Simulation summary

| compound | space group | functional | enthalpy of formation [eV per atom] |
|---|---|---|---|
| rhombohedral Ca2 Pt3 Rh1 | R$\bar{3}$m | r²SCAN | -0.92 |
| tetragonal O5 Pu1 Rb4 | I4 | r²SCAN | -2.12 |
| monoclinic Ag1 Ga1 In5 | C2/c | r²SCAN | 0.03 |
| Zr4MoCu3 | P4/mmm | r²SCAN | -0.10 |
| hexagonal Ba2 Cu1 Rh1 Sb2 | P$\bar{6}$m2 | r2SCAN+rVV10 | -0.81 |
| rhombohedral Ga3 La4 | R$\bar{3}$m | r²SCAN | -0.50 |
| Zr6Zn6N | Fd-3m | r²SCAN | -0.61 |
| rhombohedral Bi2 Sb1 Sn1 | R$\bar{3}$m | r2SCAN+rVV10 | 0.07 |
| cubic Fe7 N2 Rh1 | Fm$\bar{3}$m | r²SCAN | -0.10 |
| TaVW2 | Fm-3m | r²SCAN | -0.04 |
| tetragonal LiCmMo$_2$O$_8$ | I$\bar{4}$ | r²SCAN | -2.55 |
| tetragonal Ag2 O4 Ra1 | I4$_1$/a | r²SCAN | -1.02 |
| tetragonal Hf2 Pd1 V1 | P4/mmm | r²SCAN | -0.37 |
| HgGeI2 | R3m | r2SCAN+rVV10 | -0.15 |
| monoclinic Au1 Ga1 Mg3 | C2/m | r²SCAN | -0.31 |
| monoclinic Ga1 Ir2 Y2 | C2/c | r²SCAN | -0.94 |
| trigonal Cl6 Ga1 K1 Rb2 | P$\bar{3}$m1 | r2SCAN+rVV10 | -1.94 |
| hexagonal P4 Rh6 Yb1 | P$\bar{6}$ | r²SCAN | -0.95 |
| tetragonal In1 O5 Sr4 | I4 | r²SCAN | -2.58 |
| monoclinic Li2 Na2 Pa1 S4 | C2/m | r²SCAN | -1.61 |
| trigonal Cl6 Li1 Na1 Pu1 | P$\bar{3}$1c | r2SCAN+U | -2.07 |
| trigonal Br2 Cd1 Cl6 Ga2 | P$\bar{3}$ | r2SCAN+rVV10 | -1.26 |
| tetragonal Ra$_2$CmMoO$_6$ | I4/mmm | r2SCAN+U | -2.91 |
| orthorhombic Au14 Mg1 Sn1 | Amm2 | r²SCAN | -0.07 |
| Fr3RbS2 | P-4m2 | r2SCAN+rVV10 | -1.17 |
| AgAl2 | Pmmn | r²SCAN | -0.01 |
| monoclinic Ge1 Se1 Te2 Y4 | P2/m | r2SCAN+rVV10 | -1.67 |
| ScPd4Ga3 | R-3m | r²SCAN | -0.73 |
| triclinic Ag2 Br6 Cu1 Pb1 | P1 | r2SCAN+rVV10 | -0.56 |
| monoclinic C$_{10}$H$_8$O$_6$Zn | C2/c | r2SCAN+rVV10 | -0.51 |
| tetragonal Fe1 Ge2 Rh1 Y1 | I$\bar{4}$m2 | r²SCAN | -0.67 |
| Y8NiSe4S3 | R-3m | r²SCAN | -1.94 |